{"formula": "beryllium monoxide", "sg": "P63mc, No. 186", "case": "γ-line for a rigid shift of 1/3[-12-10] on the (10-10) plane, interlayer gap 1.54 Å at the cut, equibiaxial tensile strain of 2% within the slip plane", "xc": "r²SCAN", "remark": "not checked against measurements", "γus (normal relaxation only) [mJ/m²]": 2741, "fractional slip displacement at the energy maximum, relaxed only along the plane normal": 0.5, "ideal shear strength (atoms relaxed only normal to the slip plane) [GPa]": 35.32}
{"formula": "carborundum", "sg": "P63mc, No. 186", "case": "γ-line for a rigid shift of 1/3[-1100] on the (0001) plane, 4H, glide set, p-type, free-hole concentration 2×10²⁰ cm⁻³", "xc": "r²SCAN", "remark": "not checked against measurements", "γus (normal relaxation only) [mJ/m²]": 2987, "fractional slip displacement at the energy maximum, relaxed only along the plane normal": 0.5, "ideal shear strength (atoms relaxed only normal to the slip plane) [GPa]": 53.11, "generalised stacking fault energy at complete slip, with relaxation restricted to the normal direction [mJ/m²]": 14.8}
{"formula": "germanium", "sg": "Fd-3m, No. 227", "case": "γ-line for a rigid shift of 1/2[1-10] on the (111) plane, shuffle-type slip, interplanar direction compressed by 3%, energy counted with the work against the fixed normal stress", "xc": "r²SCAN", "remark": "not checked against measurements", "γus (normal relaxation only) [mJ/m²]": 1566, "fractional slip displacement at the energy maximum, relaxed only along the plane normal": 0.5, "ideal shear strength (atoms relaxed only normal to the slip plane) [GPa]": 13.63}
{"formula": "zinc monoxide", "sg": "P63mc, No. 186", "case": "γ-line for a rigid shift of 1/3[1-100] on the (0001) plane, glide-set plane, p-type with a carrier density of 2×10²⁰ cm^-3", "xc": "LDA on r2SCAN geometries", "remark": "not checked against measurements", "γus (normal relaxation only) [mJ/m²]": 1052, "generalised stacking fault energy at complete slip, with relaxation restricted to the normal direction [mJ/m²]": 51.3}
{"formula": "Si", "sg": "Fd-3m", "case": "slip by 1/2[1-10] on (111), in the shuffle set, under 3% tensile strain along the plane's normal, counting the work against that constant stress", "xc": "HSE06 on r2SCAN geometries", "remark": "not checked against measurements", "γus (normal relaxation only) [mJ/m²]": 1953}
{"formula": "aluminum monophosphide", "sg": "F-43m, No. 216", "case": "γ-line for a rigid shift of 1/2[1-10] on the (111) plane, glide-set slip", "xc": "HSE06 on r2SCAN geometries", "remark": "not checked against measurements", "γus (normal relaxation only) [mJ/m²]": 4514}
{"formula": "aluminium arsenide", "sg": "F-43m, No. 216", "case": "γ-line for a rigid shift of 1/2[1-10] on the (111) plane, on the shuffle plane, electron density ne = 10×10²⁰ /cm³ (free carriers)", "xc": "r²SCAN", "remark": "not checked against measurements", "γus (normal relaxation only) [mJ/m²]": 1058, "fractional slip displacement at the energy maximum, relaxed only along the plane normal": 0.5, "ideal shear strength (atoms relaxed only normal to the slip plane) [GPa]": 8.53}
{"formula": "zinc telluride", "sg": "F-43m, No. 216", "case": "γ-line for a rigid shift of 1/2[110] on the (001) plane, interlayer distance across the slip plane: 1.53 Å", "xc": "PBEsol on r2SCAN geometries", "remark": "not checked against measurements", "γus (normal relaxation only) [mJ/m²]": 1379}
{"formula": "zinc metal", "sg": "P63/mmc, No. 194", "case": "γ-line for a rigid shift of 1/3[1-100] on the (0001) plane", "xc": "r²SCAN", "remark": "not checked against measurements", "γus (normal relaxation only) [mJ/m²]": 161, "fractional slip displacement at the energy maximum, relaxed only along the plane normal": 0.63, "ideal shear strength (atoms relaxed only normal to the slip plane) [GPa]": 2.83, "generalised stacking fault energy at complete slip, with relaxation restricted to the normal direction [mJ/m²]": 127}
{"formula": "InAs", "sg": "F-43m", "case": "slip by 1/2[1-10] on (111), in the shuffle set, with 10×10²⁰ free holes per cm³", "xc": "HSE06 on r2SCAN geometries", "remark": "not checked against measurements; the cell has little or no gap", "γus (normal relaxation only) [mJ/m²]": 860}
{"formula": "Cu3Ge", "sg": "Pmmn", "case": "slip by [100] on (010), between atomic planes 2.08 Å apart, axes b < c < a", "xc": "PBEsol on r2SCAN geometries", "remark": "not checked against measurements", "γus (normal relaxation only) [mJ/m²]": 631}
{"formula": "zirconium", "sg": "P63/mmc, No. 194", "case": "γ-line for a rigid shift of 1/3[1-100] on the (0001) plane", "xc": "r²SCAN", "remark": "not checked against measurements", "γus (normal relaxation only) [mJ/m²]": 356, "fractional slip displacement at the energy maximum, relaxed only along the plane normal": 0.7, "ideal shear strength (atoms relaxed only normal to the slip plane) [GPa]": 4.04, "generalised stacking fault energy at complete slip, with relaxation restricted to the normal direction [mJ/m²]": 286}
{"formula": "osmium", "sg": "P63/mmc, No. 194", "case": "γ-line for a rigid shift of 1/3[-12-10] on the (10-10) plane, 2% in-plane biaxial compression", "xc": "RPBE on r2SCAN geometries", "remark": "not checked against measurements", "γus (normal relaxation only) [mJ/m²]": 1249}
{"formula": "gallium mononitride", "sg": "P63mc, No. 186", "case": "γ-line for a rigid shift of 1/3[-12-10] on the (10-10) plane, interlayer gap 1.82 Å at the cut, equibiaxial tensile strain of 2% within the slip plane", "xc": "LDA on r2SCAN geometries", "remark": "not checked against measurements", "γus (normal relaxation only) [mJ/m²]": 2636}
{"formula": "cobalt monoaluminide", "sg": "Pm-3m, No. 221", "case": "γ-line for a rigid shift of 1/2[1-11] on the (110) plane", "xc": "PBEsol on r2SCAN geometries", "remark": "not checked against measurements", "γus (normal relaxation only) [mJ/m²]": 1424, "generalised stacking fault energy at complete slip, with relaxation restricted to the normal direction [mJ/m²]": 1337}
{"formula": "rhodium monosilicide", "sg": "P213, No. 198", "case": "glide by [100] on the (001) slip plane, interlayer distance across the slip plane: 1.43 Å", "xc": "PBEsol on r2SCAN geometries", "remark": "not checked against measurements", "γus (normal relaxation only) [mJ/m²]": 1861}
{"formula": "CdTe", "sg": "F-43m", "case": "slip by 1/6[11-2] on (111), in the glide set, with 10×10²⁰ free holes per cm³", "xc": "HSE06 on r2SCAN geometries", "remark": "not checked against measurements", "γus (normal relaxation only) [mJ/m²]": 397, "generalised stacking fault energy at complete slip, with relaxation restricted to the normal direction [mJ/m²]": 9.8}
{"formula": "boron monoarsenide", "sg": "F-43m, No. 216", "case": "γ-line for a rigid shift of 1/6[11-2] on the (111) plane, glide-set plane, 2% in-plane biaxial tension", "xc": "PBEsol on r2SCAN geometries", "remark": "not checked against measurements", "γus (normal relaxation only) [mJ/m²]": 2189, "generalised stacking fault energy at complete slip, with relaxation restricted to the normal direction [mJ/m²]": 74.3}
{"formula": "HfN", "sg": "Fm-3m", "case": "slip by 1/2[1-10] on (110), under 3% compressive strain along the plane's normal, counting the work against that constant stress", "xc": "RPBE on r2SCAN geometries", "remark": "not checked against measurements", "γus (normal relaxation only) [mJ/m²]": 1794}
{"formula": "ZnS", "sg": "F-43m", "case": "slip by 1/2[1-10] on (111), in the shuffle set, under 3% compressive strain along the plane's normal, counting the work against that constant stress", "xc": "PBEsol on r2SCAN geometries", "remark": "not checked against measurements", "γus (normal relaxation only) [mJ/m²]": 933}
{"formula": "zirconium boride", "sg": "P6/mmm, No. 191", "case": "glide by [0001] on the (11-20) slip plane, interlayer distance across the slip plane: 1.58 Å", "xc": "r²SCAN", "remark": "not checked against measurements", "γus (normal relaxation only) [mJ/m²]": 3364, "fractional slip displacement at the energy maximum, relaxed only along the plane normal": 0.39, "ideal shear strength (atoms relaxed only normal to the slip plane) [GPa]": 45.77}
{"formula": "platinum dialuminide", "sg": "Fm-3m, No. 225", "case": "γ-line for a rigid shift of 1/2[1-10] on the (111) plane, interlayer distance across the slip plane: 1.71 Å", "xc": "PBEsol on r2SCAN geometries", "remark": "not checked against measurements", "γus (normal relaxation only) [mJ/m²]": 1312}
{"formula": "vanadium disilicide", "sg": "P6222, No. 180", "case": "γ-line for a rigid shift of 1/3[2-1-10] on the (01-10) plane, interlayer distance across the slip plane: 0.64 Å", "xc": "RPBE on r2SCAN geometries", "remark": "not checked against measurements", "γus (normal relaxation only) [mJ/m²]": 2673}